Calculated properties

MnFe2 [P-3m1, no. 164], (10-10) facet, 6.8 Å film
functional: PBEsol
workfunction: 4.18 eV

WSeTe, Nb substituting for W in a sheet, 14.3% Nb
functional: PBE
distance between the outermost atomic planes: 3.510 Å
avg. dopant–NN distance (6 neighbors): 2.688 Å
relative variation of the area per atom: 1.390 %

CoNi2Si6 [P-3m1, no. 164], (10-10) facet, 9.9 Å film
functional: revPBE
theoretical energy gap: 0.00 eV

Ga4Te3S [P3m1]
functional: PBE+D3(BJ)
lattice parameter a: 3.973 Å
c lattice constant: 16.27 Å
density: 5.178 g/cm^3
average nearest-neighbor distance: 2.522 Å
mean S–neighbor distance (3 nearest neighbors): 2.461 Å

Si2N2O, (110) film, about 14 Å thick, with P for the outermost N
functional: revPBE+D3
ionisation energy: 5.75 eV

α-HfNBr, 2D form, 2 layers
functional: HSE06@PBE
theoretical direct band gap: 3.352 eV

TiMoC [P3m1, no. 156]
functional: PET-OMAD-S (machine-learned potential)
formation enthalpy: -0.56 eV per atom

WTiO4 [P21/c, no. 14]
functional: r²SCAN
mean density of states in a window of roughly ±0.4 eV centred on EF: 0.532 states/eV per atom

InAlSb2 [P3m1, no. 156], (11-20) facet, 8.9 Å film
functional: SCAN
EA: 3.90 eV

Zr2OsCu [P4/mmm], neutral Cu vacancy, 32-atom cell, from the pure elements
functional: PET-MAD-S 1.6 (machine-learned potential)
formation energy: 1.02 eV

MgZnSi2N4 [P21, no. 4]
functional: r²SCAN
theoretical largest energy gap near the Fermi level: 4.043 eV
theoretical electronic gap between occupied and empty levels: 4.043 eV

Pt4O4SeS3 [P3m1, no. 156], 2D form, 2 layers
functional: rVV10
remark: doubtful
workfunction: 4.47 eV